crystal & space group & case & functional & result \\
\hline
(103) Cu2 Ge2 Sm1 surface & #139 & - & r²SCAN & N adsorption energy (r2SCAN) 0.14 eV \\
(110) Heusler GaMnCo$_{2}$ surface & - & slab: large & r²SCAN & N adsorption energy (r2SCAN) -1.14 eV; O adsorption energy (r2SCAN) -0.92 eV; nitrogen adsorption energy minus oxygen adsorption energy with the r2SCAN meta-GGA functional -0.225 eV \\
(10-12) hexagonal InYEu surface & P6$_{3}$/mmc, No. 194 & - & r²SCAN & N adsorption energy (r2SCAN) -2.74 eV \\
TiFe6Ga6 & Immm & (010) surface & r²SCAN & N adsorption energy (r2SCAN) -0.55 eV; O adsorption energy (r2SCAN) -0.86 eV; nitrogen adsorption energy minus oxygen adsorption energy with the r2SCAN meta-GGA functional 0.305 eV \\